Simulation summary

Sc5SiSe4S (space group C2/m) was studied in r²SCAN, where its ΔHf equals -1.80 eV/atom. V substituting for Zn (site 1 of 3) in Cd3HgZn3Te7 (space group R3m) (1 in 9) was studied in HSE06, where its calculated largest energy gap near the Fermi level equals 0.952 eV, its calculated E_LUMO − E_HOMO equals 0.952 eV, its total spin moment ms of the cell equals 3 Bohr magnetons and its largest local magnetic moment (spin contribution) equals 2.705 Bohr magnetons. A Bi(In) center in Co4InSe8 (space group F-43m) (1 in 4) was studied in r²SCAN, where its cell length a equals 10.28 angstrom, its mean dopant–neighbour distance over the 4 closest atoms equals 2.655 angstrom and its volume change per atom equals 1.440 %. Within PBEsol+SOC, Ga2B4As3Sb3 (space group P3m1) is found to have a calculated E_LUMO − E_HOMO of 0.054 eV. Within r²SCAN, B substituting for Al in delafossite AgAlO2 (space group R-3m) (1 in 7) is found to have a c of 18.35 angstrom and a volume change per atom of -0.537 %. Rh substituting for Ge in FeGe2 (space group I4/mcm) (1 in 16) was studied in r²SCAN, where its energy of substitution equals -0.02 eV. A neutral v(P) center (site 1 of 4) in Ga4Al3P4As3 (space group Imm2) (28-atom cell, from the pure elements) was studied in r2SCAN+rVV10 (remark: doubtful: it includes the strain energy of another functional's geometry), where its E_f equals 4.56 eV. Within GGA-PBEsol, a neutral Bi(Pd) center in La2Pd2Bi (space group P4/mbm) (30-atom cell, from the pure elements) is found to have an E_f of 0.71 eV.